HSE06 on r2SCAN geometries predicts that an O atom (bonded to 2 Ga and 1 Zn; 2.73 Å from the defect) at an O vacancy holding one H (charge -1; as H on metal; the missing O was bonded to 1 In, 2 Ga and 1 Zn; nearest metals Ga at 1.9 Å, Ga at 2.2 Å, In at 2.3 Å, Ga at 2.9 Å and Zn at 3.0 Å) in amorphous InGaZnO$_4$ with a low mass density of 4.75 g cm⁻³ (remark: such values missed their lab check; a learned potential made the glass; metals trap two of the electrons, and in HSE06 such forms are almost never as stable as charge +1) has a ¹⁷O quadrupole coupling constant (C_Q) of 5.68 MHz.